First-principles data

| compound | space group | method | largest long-lived d-shell local moment in the paramagnetic state [μ_B] | maximum instantaneous local moment of a d shell [μ_B] | effective mass enhancement |
|---|---|---|---|---|---|
| GaFeGe | F4̄3m, no. 216 | PBEsol+DMFT | 0.647 | 1.796 | 1.645 |